## monoclinic P21/c HfO2 with 6.25% cation-site La doping and 1.56% of O sites vacant for charge compensation, coherent with the (001) plane of the polar phase at -1% biaxial strain, in its own most stable orientation, one SQS supercell (Hf30La2O63)
r2SCAN meta-GGA results
remark: not checked against measurements
energy relative to the polar Pca21 film: -23.2 meV per formula unit